Calculated properties

LaYRhGe (Amm2, orthorhombic)
functional: optB86b-vdW
density of states within about 0.2 eV of the Fermi energy: 0.749 states/eV per atom
average Fermi velocity: 2.932 10⁵ m/s

NbAu2 (P6/mmm, hexagonal), pressure: 4 GPa
functional: WC
density of states within about 0.2 eV of the Fermi energy: 0.315 states/eV per atom
average Fermi velocity: 6.165 10⁵ m/s

Cr3Si (Pm-3n), -3.6% biaxial strain in the (110) plane, other dimensions held
functional: r2SCAN
density of states within about 0.2 eV of the Fermi energy: 0.587 states/eV per atom
elastic strain energy: 64.62 meV/atom
avg. in-plane stress (+ = tension): -27.94 GPa

ZrCuSn (P63mc, hexagonal), under biaxial strain of +1.5% in the (0001) plane
functional: LDA
remark: doubtful
density of states within about 0.2 eV of the Fermi energy: 0.367 states/eV per atom

Rh2Zn4GeSi (P-6m2, hexagonal)
functional: AM05
density of states within about 0.2 eV of the Fermi energy: 0.198 states/eV per atom

Li5Cd4 (P-3m1, trigonal), using the Li5In4 cell parameters
functional: LDA (VWN)
density of states within about 0.2 eV of the Fermi energy: 0.386 states/eV per atom

IrPdCuGa (F-43m)
functional: r2SCAN
density of states within about 0.2 eV of the Fermi energy: 0.338 states/eV per atom
average Fermi velocity: 5.890 10⁵ m/s

LaScPtSi2 (I-4m2, tetragonal)
functional: LDA
density of states within about 0.2 eV of the Fermi energy: 0.328 states/eV per atom